DFT results

At the r²SCAN+rVV10 level, an unsaturated bond on a Ga atom bonded to three N atoms, close to the interface of SiO2 on the polar faces of Al0.25Ga0.75N (0.6 Å into the Al0.25Ga0.75N from interface 1, the metal face, (0001), of Al0.25Ga0.75N against SiO2, total charge 0, reaction: among the atoms of Ga-H + H2O, a step that breaks Ga-H, Ga-O and O-H and forms Al-O, Ga-O and H-H) (remark: one path at one site in one model; a more direct path may be much lower; may include a change elsewhere in the stack; not checked against measurements) shows an energy of the activated complex (ref. charge-neutral passivated site alone and free H2O) of -0.59 eV.